DFT results

compound  space group  method  result
HgCdS2  Pmn2_1, orthorhombic  r2SCAN+rVV10 and r2SCAN  stiffness matrix element C11 83.1 GPa; stiffness matrix element C12 55.4 GPa; stiffness matrix element C13 48.6 GPa; stiffness matrix element C22 81.5 GPa; stiffness matrix element C23 47.6 GPa; stiffness matrix element C33 93.8 GPa
LiAsSe2  Cc, monoclinic  r²SCAN  stiffness matrix element C46 0.0 GPa
Mg2Sn2As3P  C2  r2SCAN+rVV10 and r2SCAN  stiffness matrix element C46 1.3 GPa
melilite-type Nd2Be2SiO7  -  r²SCAN  stiffness matrix element C11 301 GPa; stiffness matrix element C12 118 GPa; stiffness matrix element C13 100 GPa; stiffness matrix element C33 268 GPa; stiffness matrix element C44 84.6 GPa; stiffness matrix element C66 98.0 GPa